Computed values

[RPBE on r²SCAN geometries] hydroxylated monoclinic HfO2(-111), with 2.3 terminal OH and 2.3 bridging OH per nm², then modified (added HCl: 0.8 per nm²), recoil ejection of H2O from the surface, kick along the outward normal to the group H2O as a whole, which has 1 O-Hf bond to the surface and whose O lies 0.59 Å below the highest atom, 1.31 nm² cell at 0 K (remark: not checked against measurements): energy cost of removing a neutral H2O group with both fragment and surface held rigid = 1.17 eV